First-principles data

formula; system; theory; remark; net Rh deposition per ALD cycle at 100 °C [atoms/nm²]; net Rh deposition per ALD cycle at 200 °C [atoms/nm²]
AB-type thermal ALD of Rh on Rh(111) (A = Rh(EtCp)(chd), B = H2O); doses: 10 Pa for 2 s then 100 Pa for 10 s, with 5 s purges, chd: 1,3-cyclohexadiene; a mean-field microkinetic model on optB88-vdW//rev-vdW-DF2 (worse than guessing on published processes); "this model missed its lab check; the model has no sink for the precursor's carbon, so any that stays limits growth; no growth of Rh, with solid C favoured; that may be false, as this functional puts deposition too far uphill"; 0.00; 0.00